Calculated properties

crystal; symmetry; system; theory; remark; result
OH⁻ formation from gaseous PH2(OH) by electron-induced ion-pair dissociation, leaving PH2⁺; -; -; ωB97M-V//ωB97X-D3(BJ); not checked against measurements; thermodynamic threshold (T = 0 K) 11.79 eV
TiN; Fm-3m; ledge along [011] on the (100)-oriented surface, unreconstructed, one layer high, from the vicinal (9 -1 1) surface with terraces 13.4 Å wide, lowest-energy edge termination in PBEsol at midway chemical potentials, whose least coordinated atom is N with 3 neighbours, with 0.5 more N atoms per period than the crystal and its terraces would have; LDA on rescaled PBEsol geometries; the same calculation in r2SCAN+rVV10 missed its lab check; "step-edge formation energy per repeat (Δμ at the centre of the window between the elemental limits) 1123 meV; step formation energy β per unit length (chemical potentials halfway between the elemental limits) 379.9 meV/Å; E_step per period (Ti-rich, μ_Ti = μ of pure Ti) 2212 meV; E_step per period (N-rich, μ_N = μ of pure N) 34 meV"
H-precovered Si(001)-(2×1), reaction site excepted, with one As atom in the subsurface directly under the site; -; reaction SiHCl3(g) → SiHCl2* + Cl* (dissociative adsorption) at the two atoms of one dimer (bare Si and bare Si), 2.36 nm² cell; HSE06-D3(BJ)//r2SCAN+rVV10; r2SCAN+rVV10 missed its lab check on barriers; "barrier height referenced to the adsorbed state 0.27 eV; relative energy of the transition state (zero = separated reactants) -0.30 eV; backward reaction barrier 1.44 eV; overall energy barrier (largest rise from any state to a later one) 0.27 eV"
the gas-phase dissociative electron attachment e⁻ + TiF4(NCMe) → TiF3(NCMe) + F⁻; -; NCMe: acetonitrile; PBE0-D3(BJ)//ωB97X-D3(BJ); not checked against measurements; thermodynamic threshold (T = 0 K) 2.01 eV
tetragonal ZrO2:Al,Ta (P42/nmc, 6.25% Al and 6.25% Ta relative to all cations); -; clamped to the polar phase's (001) plane at +2% biaxial strain, in its own lowest orientation, one quasi-random Zr28Al2Ta2O64 cell; DFT (r2SCAN); "not checked against measurements; the tetragonal cell is distorted, and is tetragonal only on average"; "shortest cell edge in the pseudocubic setting 5.048 angstrom; length of the middle pseudocubic axis 5.131 angstrom; longest pseudocubic lattice parameter 5.401 angstrom"
porous organosilicate glass (SiCOH) with two methyl groups to three Si (modelled as Si27C18O45H54); -; one H2O molecule, at one cell's bottleneck, centred 2.62 Å from the nearest atom of the undisturbed glass, closest contact H to H 2.50 Å, at the transition state; r2SCAN+rVV10; "the glass is a bond-switching model; one of the path's saddles is unconfirmed, so the barrier may be too low"; "Bader charge q_mol of the molecule 0.00 e; longest molecular bond length 0.967 angstrom; displacement of the most displaced atom of the amorphous host 0.21 angstrom; ΔE_strain of the amorphous host 0.01 eV"
splitting of the silicon model compound Si(OH)3-SiH3 at the Si-Si bond by H3PO4 in water; -; 3 further explicit waters, etchant at 1 mol/L, associative path; ωB97M-V/SMD//B3LYP-D4; this method missed its lab check; "gas-phase electronic energy term in the Gibbs free energy barrier ΔG‡ at 25 °C -26.8 kJ/mol; implicit solvation contribution to the free energy barrier at 25 °C 62.5 kJ/mol; ZPE contribution to ΔG‡ at 25 °C 4.7 kJ/mol; thermal correction to ΔH‡ at 25 °C (ZPE not included) -3.8 kJ/mol; activation entropy term −TΔS‡ at 25 °C 61.4 kJ/mol"
fragmentation pathway [SiCl(NH2)]⁺ → Si(NH2) + [Cl]⁺ (gas phase); -; -; ωB97M-V//ωB97X-D3(BJ); not checked against measurements; dissociation energy D_0 8.58 eV
zinc-blende InAs; F-43m; Sb on As's site, neutral, 1e20 defects/cm³; r2SCAN + T-matrix and Boltzmann transport; "this method missed its lab check; the host's gap nearly or wholly closes in this functional"; "average phonon-defect scattering rate at 0.5 THz 0.017 ns⁻¹; average phonon-defect scattering rate at 1 THz 0.82 ns⁻¹; average phonon-defect scattering rate at 1.5 THz 25 ns⁻¹; average phonon-defect scattering rate at 2 THz 11 ns⁻¹"
additional F atom in a-Ti35Al15N50; -; mean over cells, most stable site half filled in equilibrium with ideal F2 gas; PBEsol on rescaled r2SCAN geometries; "not checked against measurements; a most stable site has a host atom moved to another place, and a lower one may have been missed; a learned potential made the glass"; "log₁₀ P (gas pressure P in bar) at 25 °C -148.0; log₁₀ P (gas pressure P in bar) at 100 °C -116.5; log₁₀ P (gas pressure P in bar) at 400 °C -60.7"
bixbyite In2O3; -; Cl_{O}, charge +1, no free-carrier scattering, 1e20 defects/cm³; HSE06 (partly with r2SCAN force constants) + T-matrix and Boltzmann transport; "the same calculation in r2SCAN missed its lab check on dopants that give free carriers; the defect's scattering is probably a little low"; "phonon thermal conductivity kph at 300 K for a Casimir length of 20 nm 3.50 W/(m K); phonon thermal conductivity kph at 300 K for a Casimir length of 100 nm 5.63 W/(m K); phonon thermal conductivity kph at 300 K for a Casimir length of 1000 nm 9.29 W/(m K)"
the gas-phase ion-pair formation e⁻ + BMe2(NCO) → BMe(NCO)⁺ + CH3⁻ + e⁻; -; -; r2SCAN-D4//ωB97X-D3(BJ); not checked against measurements; thermodynamic threshold (T = 0 K) 10.53 eV
amorphous Al2O3 with 7.2×10¹⁴ OH/cm²; -; "reaction MoO2Br2 → MoO2Br* + Br* at a full inhibitor layer of bis(dimethylamino)dimethylsilane (bound by SiMe2(NMe2)2 + H* → SiC4H12N* + C2H7N; 1.8 per nm²), less one molecule per cell,, 1.11 nm² cell, gas at 10 Pa"; transition-state theory on r2SCAN+rVV10; "not checked against measurements; one patch of a glass that a learned potential made; the slab has a lower form; with estimated vibrations"; "log10 A (s⁻¹), reaction from the adsorbed state, 400 °C 13.7; log10 of the rate constant from the adsorbed state in s⁻¹ at 400 °C 3.5"
amorphous In-Ga mixed oxide with a molar In-to-Ga ratio of 1:5; -; "O atom (bonded to 3 Ga; 2.90 Å from the defect) at interstitial H (charge -1; as H on metal; nearest metals Ga at 1.7 Å, Ga at 1.8 Å, Ga at 2.3 Å, Ga at 2.8 Å and In at 3.3 Å)"; LAK on r2SCAN geometries; "such values missed their lab check; a learned potential made the glass; usually not the lowest form at this charge"; electric quadrupole coupling constant C_Q of the O-17 nucleus 4.36 MHz
amorphous Ga-Zn mixed oxide with a molar Ga-to-Zn ratio of 1:2; -; "O atom (bonded to 3 Zn; to 4 Zn without the defect; 3.17 Å from the defect) at an O vacancy (charge 0; the missing O was bonded to 1 Ga and 3 Zn; nearest metals Zn at 1.5 Å, Ga at 1.7 Å, Zn at 2.0 Å, Zn at 3.1 Å and Zn at 3.2 Å)"; HSE06 on r2SCAN geometries; "such values missed their lab check; a learned potential made the glass; the sign means little, as η is near 1"; electric quadrupole coupling constant C_Q of the O-17 nucleus -4.21 MHz
amorphous multicomponent oxide with In, Ga and Zn cations in a mole ratio of 1:1:4; -; "O atom (bonded to 1 In and 3 Zn; 3.41 Å from the defect) at an O vacancy (charge +2; the missing O was bonded to 1 In and 3 Zn; nearest metals Zn at 2.0 Å, Zn at 2.3 Å, In at 2.4 Å, Zn at 2.6 Å and Zn at 3.3 Å)"; DFT (r2SCAN); "such values missed their lab check; a learned potential made the glass"; "electric quadrupole coupling constant C_Q of the O-17 nucleus 2.88 MHz; EFG tensor asymmetry 0.72"